formula; symmetry; system; functional; remark; result
Nb3B2; P4/mbm; Sn substituting for Nb (6-fold site), 1 in 18; HSE06; -; density of states within about 0.4 eV of the Fermi level 0.257 states/eV per atom
L10 VRh; -; (101) surface plane, d_slab = 10.8 Å; r2SCAN+rVV10; doubtful: the cells may differ in a second way, such as a distortion that only some of them made, so their differences needn't come from the stated change; work function 4.60 eV
wurtz-stannite AgCd₂GaSe₄; -; -; PBEsol; -; electron effective mass 0.05 m_e
HfNbSn; I4/mmm; (001) surface plane, d_slab = 22.7 Å; r2SCAN; -; calculated band gap 0.00 eV
Y₂BiO₂; I4/mmm; In replacing Bi (InBi), 20% In doping; r2SCAN; -; "lattice constant a 3.848 Å; lattice constant c 13.75 Å; mean distance from the doped site to its 20 nearest neighbours 3.773 Å; change in volume per atom 0.846 %"
NbIrCu₄; F4̄3m; neutral Cu-on-Ir antisite defect (CuIr), 24-atom supercell, referenced to the pure elements; MACE-MPA-0 (machine-learned potential); -; formation energy 0.99 eV
BaMg2Au; Cmcm; (001) surface, 12.6 Å film; PET-OMAD-S (machine-learned potential); -; surface energy 0.64 J/m2
Cd₅HgTe₆; P1; Bi replacing Te (BiTe) (site 3 of 3), sublattice concentration 1/18; PBEsol; -; calculated gap between filled and empty levels 0.000 eV
Li₂Mn₂TiSe₆; P3̄1m; -; WC; -; magnetic moment 0.69 μB/atom
grattarolaite (Fe₃PO₇); R3m; neutral vacancy on the O sublattice (VO) (3-fold site), simulation box of 33 atoms; PBEsol; not the ground state; "net spin moment of the cell 43 μB; largest spin moment on one atom 4.002 μB"
RbY2TlS4; P-6m2; -; PBEsol; -; formation energy -1.72 eV/atom
Sn₄Ge₃; P1; -; PBEsol; -; density of states within about 0.4 eV of the Fermi level 0.120 states/eV per atom
LaRh; P2₁/m; -; TM; -; density of states within about 0.4 eV of the Fermi level 0.521 states/eV per atom
ordered Al₀.₂₅Ga₀.₇₅P₀.₅As₀.₅; I4/mmm; -; PBEsol; -; "density 5.312 g/cm³; mean distance to the nearest neighbour 2.569 Å; lattice constant a 5.207 Å; lattice constant c 10.33 Å; mean distance from Al to its 6 nearest neighbours 2.583 Å; mean distance from Ga to its 6 nearest neighbours 2.601 Å"
Co₂NiCuAl₄; P4/mmm; -; PBEsol+DMFT; -; "largest lasting moment of a d shell in the paramagnet 0.309 μB; largest instantaneous moment of a d shell 1.340 μB"
TiNbAu; P4/nmm; (001) surface plane, d_slab = 9.2 Å; rMS-RPBEl; doubtful: it includes the strain energy of another functional's geometry; surface energy 1.50 J/m2